First-principles data

- fcc Sn, uniaxial strain ∥ [111]: +2.4%, transverse dimensions constant: PBEsol (remark: doubtful) energy difference ΔE with respect to the unstrained lattice 1.250 meV per atom
- orthorhombic Ni6CoMn (space group Pmm2), -1% [010] uniaxial strain: MEAM (force field) energy difference ΔE with respect to the unstrained lattice 0.847 meV per atom, axial stress under uniaxial loading (tensile positive) -2.469 GPa
- monoclinic Sn2Sb2Se5 (space group Cm), biaxially strained by +0.8% in the (001) plane: PET-OMat-S (machine-learned potential) energy difference ΔE with respect to the unstrained lattice 0.829 meV per atom, ⟨σ_∥⟩ (tension positive) 0.572 GPa
- Cd4Hg2SeTe5 (space group P3m1), +1.2% biaxial strain in the (0001) plane: PBEsol energy difference ΔE with respect to the unstrained lattice 2.031 meV per atom, ⟨σ_∥⟩ (tension positive) 0.868 GPa
- tetragonal SnTi2Sr3O9 (space group P4/mmm), -2.4% [001] uniaxial strain: rigid-ion Morse (force field) energy difference ΔE with respect to the unstrained lattice 5.020 meV per atom, axial stress under uniaxial loading (tensile positive) -5.505 GPa
- orthorhombic Nb2TaP3 (space group Fdd2), biaxially strained by +1.5% in the (001) plane: PBEsol energy difference ΔE with respect to the unstrained lattice 8.020 meV per atom, ⟨σ_∥⟩ (tension positive) 5.786 GPa
- monoclinic AlInSc4N6 (space group Cm), shear strain of +3.6% between the [100] and [010] directions: PET-OMAD-S (machine-learned potential) energy difference ΔE with respect to the unstrained lattice 4.796 meV per atom, shear stress σ_s 3.928 GPa
- triclinic VAsO5 (space group P-1), biaxially strained by +3% in the (001) plane: MACE-MPA-0+D3(BJ) (machine-learned potential) energy difference ΔE with respect to the unstrained lattice 10.06 meV per atom, ⟨σ_∥⟩ (tension positive) 3.414 GPa
- GeSiO4 (space group Cmmm), -1% uniaxial strain along [001]: PBEsol energy difference ΔE with respect to the unstrained lattice 1.441 meV per atom, axial stress under uniaxial loading (tensile positive) -5.181 GPa
- tetragonal BaTiO3 (space group P4mm), +1.5% biaxial strain in the (100) plane, other dimensions held: PBEsol energy difference ΔE with respect to the unstrained lattice 5.157 meV per atom, ⟨σ_∥⟩ (tension positive) 4.143 GPa
- zinc-blende HgSe (space group F-43m), +1.5% biaxial strain in the (001) plane, other dimensions held: PET-OMAD-S (machine-learned potential) energy difference ΔE with respect to the unstrained lattice 4.012 meV per atom, ⟨σ_∥⟩ (tension positive) 1.447 GPa
- monoclinic Ti2SrBaO6 (space group Cm), biaxially strained by +2% in the (001) plane: PBEsol energy difference ΔE with respect to the unstrained lattice 5.082 meV per atom, ⟨σ_∥⟩ (tension positive) 3.344 GPa
- orthorhombic NbHf2TiO8 (space group Cmmm), biaxially strained by +2.4% in the (001) plane: MACE-MPA-0 (machine-learned potential) energy difference ΔE with respect to the unstrained lattice 11.90 meV per atom, ⟨σ_∥⟩ (tension positive) 6.540 GPa
- Sn3CdO4 (space group C2/m), +1.2% biaxial strain in the (001) plane: rev-vdW-DF2 energy difference ΔE with respect to the unstrained lattice 1.721 meV per atom, ⟨σ_∥⟩ (tension positive) 1.542 GPa
- trigonal MoHfCN (space group P3m1), biaxially strained by +1.5% in the (0001) plane: PET-OMat-S (machine-learned potential) energy difference ΔE with respect to the unstrained lattice 7.693 meV per atom, ⟨σ_∥⟩ (tension positive) 7.154 GPa
- monoclinic Al2GaScN4 (space group Pm), +2.25% [010] uniaxial strain: PBEsol energy difference ΔE with respect to the unstrained lattice 4.222 meV per atom, axial stress under uniaxial loading (tensile positive) 5.203 GPa